Compound  Symmetry  Functional  Result  experiment
PbF4  I41/amd  r2SCAN+rVV10  theoretical density 7.31 g/cm^3; crystal binding energy relative to isolated atoms 3.44 eV per atom  PbF4 (I4/mmm): cohesive energy 3.02 eV per atom (heats of formation); PbF4 (tetragonal, I4/mmm): density 6.7 g/cm³ (298 K)
Pb3UO6  P21/c  r2SCAN+rVV10  theoretical density 9.66 g/cm^3; ΔE vs. competing phases 49 meV atom⁻¹; crystal binding energy relative to isolated atoms 5.33 eV per atom  -